Computed values

With LDA (VWN), we obtain for a freestanding sheet of rhombohedral MoS<sub>2</sub> (2-layer stack) a m<sub>h</sub>* (harmonic average over directions) of 0.983 m₀.
With r2SCAN+D3(BJ), we obtain for W<sub>3</sub>S<sub>5</sub>Se [Cm] a m<sub>h</sub>* (harmonic average over directions) of 0.673 m₀.
Calculations on In6AlGaP8 [P1] with WC yield a m<sub>h</sub>* (harmonic average over directions) of 0.162 m₀.
Calculations on As<sub>2</sub>S<sub>2</sub>Se [I4<sub>1</sub>md] with r2SCAN+D3(BJ) (remark: doubtful) yield a m<sub>h</sub>* (harmonic average over directions) of 0.812 m₀.